DFT results

Within LAK, Sr4Al2Ge2BiAs (space group Pm, monoclinic) (remark: doubtful: it includes the strain energy of another functional's geometry) is found to have an energy of mixing from Sr2AlGeAs and Sr2AlGeBi in the P21/m structure of 71.78 meV/atom.